First-principles data

SrInBi (space group No. 156) by r2SCAN+rVV10 → quadrupole coupling size (In) 126 MHz, highest NQR line (In) 21.0 MHz, field gradient Vzz (Bi) -7.03 ×10²¹ V/m², field gradient's asymmetry (Bi) 0.00, quadrupole coupling size (Bi) 71.8 MHz, highest NQR line (Bi) 12.0 MHz
SrHfO3 (space group No. 127) by r²SCAN → quadrupole coupling size (Hf) 79.5 MHz, highest NQR line (Hf) 17.0 MHz
CaZnBr4 (space group No. 63) by r2SCAN+rVV10 → quadrupole coupling size (Zn) 14.7 MHz, highest NQR line (Zn) 4.35 MHz
C2H20CuLi2N6O22P6 (space group P-1) by r2SCAN+U+rVV10 → quadrupole coupling size (Cu) 120 MHz, highest NQR line (Cu) 67.8 MHz, field gradient Vzz (C) 2.78 ×10²¹ V/m², field gradient's asymmetry (C) 0.06
HfNb2Co9 (space group R-3m) by r²SCAN → quadrupole coupling size (Nb) 42.2 MHz, highest NQR line (Nb) 7.04 MHz
Mg14HfCu (space group No. 38) by r²SCAN → quadrupole coupling size (Cu) 20.8 MHz, highest NQR line (Cu) 10.4 MHz
RbCoPuCl6 (space group No. 149) by r2SCAN+U → quadrupole coupling size (Co) 80.9 MHz, highest NQR line (Co) 17.3 MHz, field gradient Vzz (Cl) -6.03 ×10²¹ V/m², field gradient's asymmetry (Cl) 0.79, quadrupole coupling size (Cl) 11.9 MHz, highest NQR line (Cl) 6.54 MHz
Cs2BaPu3O12 (space group No. 2) by r2SCAN+U → quadrupole coupling size (Ba) 53.3 MHz, highest NQR line (Ba) 28.4 MHz
C13H11ClCuN3 (space group No. 36) by r2SCAN+rVV10 → quadrupole coupling size (Cl) 17.2 MHz, highest NQR line (Cl) 8.72 MHz
Zr2TaPd (space group No. 123) by r²SCAN → quadrupole coupling size (Ta) 2251 MHz, highest NQR line (Ta) 482 MHz, field gradient Vzz (Pd) -9.64 ×10²¹ V/m², field gradient's asymmetry (Pd) 0.00, quadrupole coupling size (Pd) 154 MHz, highest NQR line (Pd) 46.1 MHz
RbCuPaS3 (space group No. 63) by r2SCAN+rVV10 → quadrupole coupling size (Cu) 3.79 MHz, highest NQR line (Cu) 2.04 MHz
CaZn2P2 (space group No. 164) by r²SCAN → quadrupole coupling size (Zn) 4.77 MHz, highest NQR line (Zn) 1.43 MHz, field gradient Vzz (P) -0.74 ×10²¹ V/m², field gradient's asymmetry (P) 0.00
Ca2Ni4InGe3 (space group No. 115) by r²SCAN → quadrupole coupling size (In) 152 MHz, highest NQR line (In) 25.3 MHz
TiTaMnCo (space group No. 99) by r²SCAN → quadrupole coupling size (Ta) 490 MHz, highest NQR line (Ta) 105 MHz, field gradient Vzz (Mn) 1.03 ×10²¹ V/m², field gradient's asymmetry (Mn) 0.00, quadrupole coupling size (Mn) 8.24 MHz, highest NQR line (Mn) 2.47 MHz
Ba2Pd4GeBi3 (space group No. 115) by r2SCAN+rVV10 → quadrupole coupling size (Ge) 44.2 MHz, highest NQR line (Ge) 7.37 MHz
HfTiB4 (space group No. 191) by r²SCAN → quadrupole coupling size (Ti) 9.82 MHz, highest NQR line (Ti) 2.10 MHz, field gradient Vzz (B) 0.19 ×10²¹ V/m², field gradient's asymmetry (B) 0.00, quadrupole coupling size (B) 0.185 MHz, highest NQR line (B) 0.092 MHz